According to PBEsol, Cs4KCuO2S (P4/mmm) has an elastic modulus C33 of 55.16 GPa, an elastic modulus C44 of 4.96 GPa, a Poisson's ratio ν_H in the Hill approximation of 0.340, a speed of sound (longitudinal, polycrystalline) of 2.935 km s⁻¹, a transverse acoustic velocity v_T in polycrystalline form of 1.445 km s⁻¹ and a Debye temperature derived from elastic moduli of 151.5 K. According to PBEsol, TiNiSi (#129) has an elastic modulus C33 of 349.3 GPa, an elastic modulus C44 of 89.22 GPa, an intraband plasma frequency ω_p (isotropic average) of 2.366 eV, a basal-plane Drude plasma energy ħω_p of 2.344 eV, an intraband plasma energy for polarisation parallel to the c axis of 2.408 eV and an orientationally averaged ρλ figure of merit of 22.29 10⁻¹⁶ Ω m². At the PBEsol level, KZn4P2As (P4/mmm) shows an elastic modulus C33 of 57.36 GPa, an elastic modulus C44 of 8.71 GPa, a Poisson's ratio ν_H in the Hill approximation of 0.304, a speed of sound (longitudinal, polycrystalline) of 3.799 km s⁻¹, a transverse acoustic velocity v_T in polycrystalline form of 2.016 km s⁻¹ and a Debye temperature derived from elastic moduli of 246.8 K. According to PBEsol, V4GaGeC2 (#187) has an elastic modulus C33 of 324.4 GPa, an elastic modulus C44 of 161.6 GPa, a Poisson's ratio ν_H in the Hill approximation of 0.235, a speed of sound (longitudinal, polycrystalline) of 7.407 km s⁻¹, a transverse acoustic velocity v_T in polycrystalline form of 4.361 km s⁻¹ and a Debye temperature derived from elastic moduli of 636.6 K. At the PBEsol level, Ir2In3 (#164) shows an elastic modulus C33 of 278.7 GPa, an elastic modulus C44 of 49.02 GPa, an intraband plasma frequency ω_p (isotropic average) of 5.317 eV, a basal-plane Drude plasma energy ħω_p of 5.787 eV, an intraband plasma energy for polarisation parallel to the c axis of 4.224 eV and an orientationally averaged ρλ figure of merit of 10.46 10⁻¹⁶ Ω m². At the PBEsol level, Co3ZnAl2 (#123) shows an elastic modulus C33 of 294.9 GPa, an elastic modulus C44 of 150.4 GPa, a Poisson's ratio ν_H in the Hill approximation of 0.247, a speed of sound (longitudinal, polycrystalline) of 6.913 km s⁻¹, a transverse acoustic velocity v_T in polycrystalline form of 4.008 km s⁻¹ and a Debye temperature derived from elastic moduli of 591.1 K. At the PBEsol level, ZrSnC2 (P3m1) shows an elastic modulus C33 of 162.3 GPa, an elastic modulus C44 of 46.89 GPa, a Poisson's ratio ν_H in the Hill approximation of 0.325, a speed of sound (longitudinal, polycrystalline) of 5.861 km s⁻¹, a transverse acoustic velocity v_T in polycrystalline form of 2.982 km s⁻¹ and a Debye temperature derived from elastic moduli of 395.1 K. At the AM05 level, Mg2CuAlSe4 (#121) shows an elastic modulus C33 of 76.90 GPa, an elastic modulus C44 of 26.22 GPa, a Poisson's ratio ν_H in the Hill approximation of 0.338, a speed of sound (longitudinal, polycrystalline) of 4.583 km s⁻¹, a transverse acoustic velocity v_T in polycrystalline form of 2.267 km s⁻¹ and a Debye temperature derived from elastic moduli of 263.2 K. At the PBEsol level, V5RhSi2 (P-4m2) shows an elastic modulus C33 of 457.6 GPa, an elastic modulus C44 of 117.5 GPa, a Poisson's ratio ν_H in the Hill approximation of 0.261, a speed of sound (longitudinal, polycrystalline) of 7.590 km s⁻¹, a transverse acoustic velocity v_T in polycrystalline form of 4.318 km s⁻¹ and a Debye temperature derived from elastic moduli of 614.9 K. At the optPBE-vdW level, ZrFeNiSi2 (#119) shows an elastic modulus C33 of 294.2 GPa, an elastic modulus C44 of 101.7 GPa, a Poisson's ratio ν_H in the Hill approximation of 0.265, a speed of sound (longitudinal, polycrystalline) of 6.947 km s⁻¹, a transverse acoustic velocity v_T in polycrystalline form of 3.929 km s⁻¹ and a Debye temperature derived from elastic moduli of 541.4 K. According to LDA, Sc2N (#186) has an elastic modulus C33 of 201.8 GPa, an elastic modulus C44 of 28.87 GPa, a Poisson's ratio ν_H in the Hill approximation of 0.281, a speed of sound (longitudinal, polycrystalline) of 7.043 km s⁻¹, a transverse acoustic velocity v_T in polycrystalline form of 3.887 km s⁻¹ and a Debye temperature derived from elastic moduli of 520.3 K. At the PBEsol level, SrPd2P4 (#139) shows an elastic modulus C33 of 153.6 GPa, an elastic modulus C44 of 27.80 GPa, a Poisson's ratio ν_H in the Hill approximation of 0.348, a speed of sound (longitudinal, polycrystalline) of 5.363 km s⁻¹, a transverse acoustic velocity v_T in polycrystalline form of 2.586 km s⁻¹ and a Debye temperature derived from elastic moduli of 324.5 K. According to PBEsol, Cd3HgBi4As4 (#156) has an elastic modulus C33 of 58.25 GPa, an elastic modulus C44 of 23.47 GPa, a highest Gamma-point phonon wavenumber of the calculated cell of 154.9 cm⁻¹, a ΔH_mix relative to HgBiAs (P3m1) and CdBiAs (P3m1) of 0.966 meV/atom, a Poisson's ratio ν_H in the Hill approximation of 0.321 and a speed of sound (longitudinal, polycrystalline) of 2.777 km s⁻¹. At the PBE0+SOC level, CsSiO6I (#149) shows an elastic modulus C33 of 72.88 GPa, an elastic modulus C44 of 12.70 GPa, a Poisson's ratio ν_H in the Hill approximation of 0.290, a speed of sound (longitudinal, polycrystalline) of 4.992 km s⁻¹, a transverse acoustic velocity v_T in polycrystalline form of 2.715 km s⁻¹ and a Debye temperature derived from elastic moduli of 358.9 K. At the HSE06 level, W2TaMo3 (#99) shows an elastic modulus C33 of 506.7 GPa, an elastic modulus C44 of 116.7 GPa, a Poisson's ratio ν_H in the Hill approximation of 0.297, a speed of sound (longitudinal, polycrystalline) of 5.695 km s⁻¹, a transverse acoustic velocity v_T in polycrystalline form of 3.061 km s⁻¹ and a Debye temperature derived from elastic moduli of 404.5 K. At the rVV10 level, Hf3ZrCl8 (#160) shows an elastic modulus C33 of 44.43 GPa, an elastic modulus C44 of 8.55 GPa, a highest Gamma-point phonon wavenumber of the calculated cell of 313.0 cm⁻¹, a ΔH_mix relative to ZrCl2 (R3m) and HfCl2 (R3m) of 0.078 meV/atom and a Poisson's ratio ν_H in the Hill approximation of 0.257. At the HSE06 level, HfTi2GaB (#123) shows an elastic modulus C33 of 352.0 GPa, an elastic modulus C44 of 82.85 GPa, a Poisson's ratio ν_H in the Hill approximation of 0.194, a speed of sound (longitudinal, polycrystalline) of 6.258 km s⁻¹, a transverse acoustic velocity v_T in polycrystalline form of 3.855 km s⁻¹ and a Debye temperature derived from elastic moduli of 500.4 K. At the HSE06 level, V2MoN3 (R32) shows an elastic modulus C33 of 972.2 GPa, an elastic modulus C44 of 263.2 GPa, a Poisson's ratio ν_H in the Hill approximation of 0.204, a speed of sound (longitudinal, polycrystalline) of 10.14 km s⁻¹, a transverse acoustic velocity v_T in polycrystalline form of 6.179 km s⁻¹ and a Debye temperature derived from elastic moduli of 983.4 K. According to PBEsol, Pb2BO3Br (#150) has an elastic modulus C33 of 37.22 GPa, an elastic modulus C44 of 13.21 GPa, a Poisson's ratio ν_H in the Hill approximation of 0.300, a speed of sound (longitudinal, polycrystalline) of 2.865 km s⁻¹, a transverse acoustic velocity v_T in polycrystalline form of 1.532 km s⁻¹ and a Debye temperature derived from elastic moduli of 186.8 K. At the PBEsol level, Y3AuAl3Si2 (#189) shows an elastic modulus C33 of 181.6 GPa, an elastic modulus C44 of 82.77 GPa, a Poisson's ratio ν_H in the Hill approximation of 0.263, a speed of sound (longitudinal, polycrystalline) of 5.403 km s⁻¹, a transverse acoustic velocity v_T in polycrystalline form of 3.062 km s⁻¹ and a Debye temperature derived from elastic moduli of 377.9 K. At the HSE06 level, CaNi2AgZn2 (P-3m1) shows an elastic modulus C33 of 66.11 GPa, an elastic modulus C44 of 26.73 GPa, a Poisson's ratio ν_H in the Hill approximation of 0.326, a speed of sound (longitudinal, polycrystalline) of 4.005 km s⁻¹, a transverse acoustic velocity v_T in polycrystalline form of 2.035 km s⁻¹ and a Debye temperature derived from elastic moduli of 264.1 K. At the optB88-vdW level, Sn2SSeTe2 (#156) shows an elastic modulus C33 of 25.07 GPa, an elastic modulus C44 of 6.35 GPa and a Poisson's ratio ν_H in the Hill approximation of 0.338. At the PBEsol level, VPd3Cu2 (#123) shows an elastic modulus C33 of 234.3 GPa, an elastic modulus C44 of 113.3 GPa, an intraband plasma frequency ω_p (isotropic average) of 5.172 eV, a basal-plane Drude plasma energy ħω_p of 5.532 eV, an intraband plasma energy for polarisation parallel to the c axis of 4.363 eV and an orientationally averaged ρλ figure of merit of 8.128 10⁻¹⁶ Ω m². At the PBEsol level, Ba2Mg2As2O (#139) shows an elastic modulus C33 of 66.52 GPa, an elastic modulus C44 of 21.05 GPa, a Poisson's ratio ν_H in the Hill approximation of 0.214, a speed of sound (longitudinal, polycrystalline) of 4.167 km s⁻¹, a transverse acoustic velocity v_T in polycrystalline form of 2.514 km s⁻¹ and a Debye temperature derived from elastic moduli of 290.2 K.